Simulation summary

compound; space group; case; method; remark; result; lab value
hexagonal ε-NbN; -; initial structure: P63/mmc, variant 1; LDA; -; DOS within ~0.2 eV of EF 0.589 states/eV per atom; -
ScGaN2; P3m1; +4.5% biaxial strain in the (11-20) plane, other dimensions held; PBEsol; -; "frequency of the lowest Γ-point optical mode (negative values denote imaginary frequencies) 142.0 1/cm; ε∞ (isotropic average) 6.902; zero-frequency electronic refractive index (directional average) 2.627"; -
ordered Sn0.125Si0.375Ge0.5; Amm2; (010) plane strained biaxially by -2%; PET-OMAD-S (machine-learned potential); -; volume per atom 22.3 Å3/atom; -
rock-salt PbSe; -; (001) plane strained biaxially by -1%; PET-MAD-S 1.6 (machine-learned potential); without LO-TO splitting; highest-frequency Γ mode without LO–TO splitting 59 1/cm; unstrained PbSe (Fm-3m): zone-centre TO phonon 44 cm⁻¹ (300 K)
chalcopyrite CuBS2; -; +1% (001) biaxial strain, out-of-plane dimension fixed; LDA; -; "strain energy Es 2.569 meV atom⁻¹; direction-averaged in-plane stress σip (positive for tension) 2.977 GPa"; -
ZrTa2IrSi4; Pm; -; PBEsol; -; volume per atom 15.3 Å3/atom; -
K4BiNbCl12; R-3m; -; PBEsol; -; volume per atom 29.7 Å3/atom; -
tetragonal WSi2; -; -; WC; -; DOS within ~0.2 eV of EF 0.084 states/eV per atom; -
In2Ga3AlP6; Cm; -; HSE06@PBE; -; calculated lowest direct band-gap energy E_dir 1.785 eV; -
Ir5Sn7; I4mm; +3% uniaxial strain along [001]; MACE-MPA-0 (machine-learned potential); -; volume per atom 20.6 Å3/atom; -
Sr2HfSnO6; P4/mmm; at 8 gigapascals; PET-OMAD-S (machine-learned potential); -; volume per atom 13.0 Å3/atom; -
NaCaLaCl6; P312; -; AM05; -; "elastic tensor component C13 24.09 GPa; elastic tensor component C33 33.92 GPa; elastic tensor component C44 16.27 GPa"; -